With r2SCAN+rVV10, we obtain for the reaction RuO4 → RuO3* + O* at a full inhibitor layer of benzenethiol (bound by PhSH → C6H5S* + ½ H2; 1.9 per nm²) on clean Ru(0001) surface (1.57 nm² of surface per supercell) (remark: an unconfirmed saddle; the inhibitors move aside, over an unknown barrier) a shorter reacting Ru–O bond distance at the saddle point of 2.14 Å and a larger reactive Ru-O separation at the transition state of 2.62 Å.